We ran PBE+D3 on alunite (KAl3(SO4)2(OH)6) and found that its calculated bandgap is 5.67 eV.
When FeSi-type OsSi (space group P213) is calculated with PBE0, the calculated bandgap is 1.82 eV. Measurements on OsSi (P213) find a band gap of 0.34 eV (cubic).
We ran TASK on B1 KF (on the r2SCAN structure) and found that its calculated bandgap is 10.04 eV. When it is measured, the band gap is 10.8 eV (rock salt, mostly low-temperature values).
When Ge (on the r2SCAN structure) is calculated with PBE0, the calculated bandgap is 1.32 eV.